Calculated properties

CaIrO₃ (calcium iridium oxide) [Pnma, orthorhombic], neutral O vacancy / r²SCAN / change in net spin moment caused by a single vacancy 0.15 μB
Sr₁₂HgCo₅Si₁₂O₄₂ [P1, triclinic] / r²SCANh / heat of formation -2.95 eV per atom
Sr₂AuGe₂ (strontium gold germanide) [C2/m, monoclinic] / r²SCAN / magnetization M 0.00 μB/atom
LaScNiP₂ (lanthanum scandium nickel phosphide) [P6₃mc, hexagonal] / r²SCAN / volume per atom 19.0 Å³ per atom
Be15NiO16 [P1] / r²SCAN (remark: the magnetic order is undecided) / site magnetic moment (max.) 1.56 μB / saturation magnetization 0.10 T / energy by which FM order is favored over the best competing order 0.0 meV per magnetic atom
CdBeTe₂ (cadmium beryllium telluride) [I4̄2d, tetragonal] / r²SCAN+rVV10 / volume per atom 27.8 Å³ per atom
LaAl intermetallic [Cmcm, orthorhombic] / r²SCAN / volume per atom 26.6 Å³ per atom
CuTa₂Te₄ (copper tantalum telluride) [P2₁/m, monoclinic] / PBEsol / magnetization M 0.00 μB/atom
Gd₃InSi (gadolinium indium silicide) [Cmmm, orthorhombic] / r²SCAN / magnetization M 4.79 μB/atom
NaSrBi₂ intermetallic [C2/m, monoclinic], no spin / r²SCAN / calculated VBM–CBM gap 0.00 eV
ordered ZnSe₀.₂S₀.₈ [I4̄m2, tetragonal] / HSE06 / magnetization M 0.00 μB/atom
Ag₂ZrTe₃ (silver zirconium telluride) [C2/m, monoclinic], neutral Ag vacancy / r²SCAN+rVV10 / change in net spin moment caused by a single vacancy 0.00 μB
Y₂Co₂Al intermetallic [Immm, orthorhombic], (112) slab / r²SCAN / surface energy 1.33 J/m2
InAlO3 [P63/mmc] / r²SCAN / K0 208 GPa
Sr₂As (strontium arsenide) [I4/mmm, tetragonal] / r²SCAN+rVV10 / K0 35 GPa
MnAl7W8O32 [Cm] / r²SCAN+U / heat of formation -2.60 eV per atom
Cu₂HgGeTe₃Se [Cm, monoclinic] / HSE06 / hole Fermi surface complexity factor (HSE06) 0.9 / smallest eigenvalue of the HSE06 hole effective mass tensor 0.18 m₀ / maximum effective mass of holes over all directions with the HSE06 hybrid functional 0.72 m₀ / minimum same-k energy spacing between the topmost valence band and the next near the valence band maximum in HSE06 0.06 eV / assured valence-band Fermi surface complexity factor Nv*K* from HSE06 0.9 / assured DOS mass md* for holes from HSE06 0.33 m₀
BaV₁₀O₁₅ (barium vanadium oxide) [Cmce, orthorhombic], (210) slab / r²SCAN+U / H adsorption energy at an anion site -0.06 eV
Ce2SiBr2 [R-3m] / r²SCAN+D4 / volume per atom 32.7 Å³ per atom
CO2 [Pa-3] / HSE06 / calculated minimum direct band gap 8.53 eV
UCCl [C2/m, monoclinic] / r²SCAN+rVV10 / volume per atom 19.9 Å³ per atom
Ba₂NdV₃O₁₁ (barium neodymium vanadium oxide) [P2₁/c, monoclinic] / HSE06 / heat of formation -2.97 eV per atom
GdCoSn₂ intermetallic [Cmcm, orthorhombic] / r²SCAN / site magnetic moment (max.) 7.12 μB / saturation magnetization 0.00 T / absolute DOS spin polarization at EF 0.00 % / energy by which FM order is favored over the best competing order -16 meV per magnetic atom
ordered Mg₀.₆Hg₀.₄Se [C2, monoclinic], (221) slab / r²SCAN+rVV10 / surface energy 0.49 J/m2
SrCaLaBiO₆ [Pc, monoclinic] / r²SCAN / density 6.37 g/cm3 / formation energy with respect to competing phases -24 meV per atom / E_coh 5.36 eV per atom
CoAl₃O₆ (cobalt aluminum oxide) [R3, rhombohedral], (011̄2) slab, no spin / r²SCAN / surface energy 1.92 J/m2
palmierite-type Ba3Nb2O8 [R-3m] / r²SCAN / heat of formation -3.16 eV per atom
CsVOF3 [Pbam] / r²SCAN+rVV10 / density 4.28 g/cm3 / formation energy with respect to competing phases 10 meV per atom / E_coh 5.00 eV per atom
LaMgI₅ (lanthanum magnesium iodide) [Cmcm, orthorhombic] / r²SCAN+rVV10 / magnetization M 0.00 μB/atom
FeCo₂B (iron cobalt boride) [Pnma, orthorhombic] / r²SCAN / shear modulus G 112 GPa / E 290 GPa
MgZr₂O₅ (magnesium zirconium oxide) [Cmcm, orthorhombic] / HSE06 / calculated minimum direct band gap 6.17 eV / calculated band gap including spin-orbit coupling 6.04 eV
ordered ZnTe₀.₇₅Se₀.₂₅ [I4̄2m, tetragonal] / HSE06 / calculated minimum direct band gap 2.21 eV / calculated band gap including spin-orbit coupling 1.94 eV